## CoC2N2S2 (space group #12), 2D slab, 1 layer
HSEsol results
largest spin moment on one atom: 0.889 μB

## ordered Ge0.75Si0.25 (space group #186), V_Ge[0] (next to 1 Ge and 3 Si), 32-atom cell
PBE results
net spin moment of the cell: 0.094 μB
largest spin moment on one atom: 0.010 μB

## Ga3PSb2 (space group #156), S_P (site 1 of 2), 1 in 6
PBE results
calculated gap between filled and empty levels: 0.000 eV

## InSbTe3 (space group R3m)
PBE+D3 results
remark: doubtful
density of states within about 0.2 eV of the Fermi level: 0.183 states/eV per atom

## Na3AsS4 (sodium tetrathioarsenate) (space group #217)
PW91 results
calculated widest gap near the Fermi level: 1.455 eV
calculated gap between filled and empty levels: 1.455 eV

## intermetallic CaMnSn (space group #129), (100)-oriented surface, 6.7 Å film
CHGNet 0.3.0 (machine-learned potential) results
remark: not the ground state
surface energy: 0.65 J/m2

## vanadium molybdenum sulfide VMoS4 (space group #2)
rVV10 results
density of states within about 0.4 eV of the Fermi level: 0.556 states/eV per atom

## intermetallic NiCuZn2 (space group #47), (110)-oriented surface, 10.4 Å film
r²SCAN results
work function: 4.80 eV

## LiAgO (space group P-42m), neutral Li vacancy, 24-atom cell, from the pure elements
r²SCAN results
remark: doubtful: it includes the strain energy of another functional's geometry
formation energy: 3.31 eV

## rock-salt YSb (space group Fm-3m)
LDA results
density of states within about 0.2 eV of the Fermi level: 0.147 states/eV per atom

## ScCu3In2O6 (space group C2/m), Cl substituting for O (site 1 of 2), 1 in 18
r²SCAN results
remark: doubtful: it includes the strain energy of another functional's geometry
substitution energy: 3.33 eV

## GaSb (gallium(III) antimonide), (110)-oriented surface, 6.5 Å film
HSE06 results
electron affinity: 4.56 eV
experiment: electron affinity = 4.06 eV (single crystal, (110) face, photoelectric threshold minus gap)